Computed values

| Compound | Case | Functional | Remark | N 1s binding-energy shift relative to gas-phase HfCp(NMe2)3 (N bonded to 2 C and Hf), averaged over 3 atoms of this kind [eV] |
|---|---|---|---|---|
| fluorinated (-111) surface of monoclinic HfO2 with 18.3 F atoms per nm² | N atom (bonded to 2 C and Hf, and to Hf of the surface) of intact adsorbed HfCp(NMe2)3, coverage 0.76 per nm² | HSE06 ΔSCF on r2SCAN+rVV10 geometries | not checked against measurements; the surface is metastable, as it has a lower form; a bond of the surface opens | 3.08 |